Computed values

Calculations on chd adsorbed on Ru(0001) precovered with 5.9 Cl per nm² (1.02 nm² cell, chd: 1,3-cyclohexadiene) with rev-vdW-DF2 yield a net QTAIM charge on the adsorbate of -0.10 e, an adsorption-induced work function change of -0.40 eV and an ω_max of the adsorbate (harmonic) of 3083 cm-1.